compound; space group; method; remark; result
KLiO; P4/nmm, no. 129; LDA; without LO-TO splitting; highest Γ-point phonon frequency 562 1/cm
NbMoGe₂Si₂; Amm2, no. 38; SevenNet-l3i5 (machine-learned potential); without LO-TO splitting; highest Γ-point phonon frequency 402 1/cm
PtSeTe; P3m1, no. 156; r2SCAN+rVV10; without LO-TO splitting; highest Γ-point phonon frequency 194 1/cm
MgHg₂Zn₂Te₅; R3m, no. 160; DD-r2SCANH+SOC; -; computed E_gap 0.9 eV
Ir2Cu2Ag; C2/m; PET-OMat-S (machine-learned potential); -; "Hill shear modulus 76.99 GPa; VRH Young's modulus 201.9 GPa; ν_VRH 0.311; longitudinal wave velocity of the polycrystalline aggregate 4.407 km s⁻¹; polycrystalline transverse sound velocity 2.307 km s⁻¹; elastic-constant Debye temperature T_D 317.1 K"
RbNaBr2; P4/nmm; LDA; -; average volume per atom 33 Å3/atom
BaInAlGe₂; P3m1, no. 156; r2SCAN; -; density of states N(E) averaged over approximately E_F ± 0.2 eV 0.076 states/eV per atom
Cs₄GaI₅; I4, no. 79; PBEsol; -; bulk modulus 10 GPa